Task: estimate the HSE result for ZrScPd16 (space group C2/m) (remark: doubtful: it includes the strain energy of another functional's geometry).
Answer: mixing enthalpy with respect to I4/mmm ScPd8 and I4/mmm ZrPd8 -0.289 meV/atom